Computed values

We ran r²SCAN on HSE06 geometries on substitutional boron on the carbon site adjacent to substitutional phosphorus on the silicon site in 3C-silicon carbide (3C polytype, charge +1, spin 1/2, about Cs symmetry, nucleus: C with 4 Si at 1.88 to 1.91 Å, 3.07 Å from the atom with the most spin, mean of 2 alike) (remark: probably depends on the cell's size; in a test radical the isotropic part was over 25% off the all-electron value) and found that its ¹³C isotropic hyperfine parameter a_iso is 20.1 MHz and its anisotropic ¹³C HFC A_aniso (A∥ = A_iso + 2A_aniso) is 8.77 MHz.

When an O atom (bonded to 1 In and 2 Ga; 3.79 Å from the defect) at interstitial H (charge -1; as H on metal; nearest metals Ga at 1.7 Å, In at 1.8 Å, Ga at 2.3 Å, In at 2.8 Å and Ga at 3.6 Å) in a-InGaO (In:Ga = 1:5) is calculated with r²SCAN (remark: not checked against measurements; a learned potential made the glass; usually not the lowest form at this charge; without the cell's charged background, about 0.2 eV higher per unit of positive charge; with the core hole its sign may differ), the O 1s BE shift (initial state only) vs. mean O BE of the defect-free film is 0.10 eV and the initial-state O 1s core-level shift (CLS) from the same atom's binding energy in the pristine structure is 0.19 eV.

We ran r²SCAN on HSE06 geometries on Ga on Al's site next to a vacancy of Al in wurtzite AlN (P63mc) (charge 0, spin 3/2, about Cs symmetry, nucleus: N with 3 Al at 1.86 to 1.88 Å, with the most spin, mean of 2 alike) (remark: in a test radical the isotropic part was over 25% off the all-electron value) and found that its a_iso(¹⁴N) is 16.5 MHz and its nitrogen-14 anisotropic hyperfine parameter (A∥ − a)/2 is 10.6 MHz.

When one impact of a neutral 35 eV Ar atom on bare a-InGaZnO4 (impinging along the normal, 0.1 Å off the middle of the widest gap between top atoms, lateral distances 1.13 Å to O sitting 1.8 Å below the top and 1.83 Å to Zn sitting 2.4 Å below the top, 0 K slab, depths referenced to the host's top atom (positive below, negative above)) is calculated with r²SCAN molecular dynamics (remark: one trajectory, not a mean; a learned potential made the glass), the Ek(slab) after 1 fs is 0.00 eV, the Ek(slab) after 6 fs is 0.00 eV, the Ek(slab) after 11 fs is 0.04 eV, the Ek(slab) after 16.3 fs is 0.90 eV, the Ek(slab) after 22.1 fs is 5.24 eV and the Ek(slab) after 28.5 fs is 8.37 eV.